| crystal | space group | theory | remark | result |
|---|---|---|---|---|
| Hf2TaVC4 | I4/mmm | HSE06 | - | calculated E$_g$ 0.0 eV |
| SrPdO$_3$ | No. 12 | r2SCAN | - | d$_{min}$(Pd–first shell) 1.995 angstrom; d$_{max}$ from Pd to its first coordination shell 2.024 angstrom |
| Cd$_3$HgMn$_2$Te$_6$ | No. 156 | WC | not the ground state | ΔH$_f$ -0.2 eV atom⁻¹ |
| Nb3Ru | P4/mmm | SCAN+rVV10 | - | ΔH$_f$ -0.3 eV atom⁻¹ |
| ordered CGe$_{0.5}$Si$_{2.5}$ | No. 156 | LDA | - | electronic density of states near the Fermi level (within about 0.2 eV) 0.227 states/eV per atom |
| LiClF$_2$ | No. 166 | PBEsol | doubtful: two programs disagree under PBEsol | static ε$_r$ 18 |
| NaTlSe$_2$ | No. 166 | BEEF-vdW | - | lowest optical phonon frequency at Γ (imaginary shown as negative) 43.73 cm⁻¹ |
| Zn2SnGePAs3 | P1 | PBEsol | - | G$_H$ 37.93 GPa; VRH Young's modulus 95.85 GPa; frequency of the highest optical mode at Γ in the computed cell 341.2 cm⁻¹; ΔH$_{mix}$ relative to Zn$_2$Ge$_2$PAs$_3$ (C2) and Zn$_2$Sn$_2$PAs$_3$ (C2) 5.554 meV/atom; ν$_H$ 0.263; polycrystalline longitudinal elastic wave velocity v$_l$ 4.754 km s⁻¹ |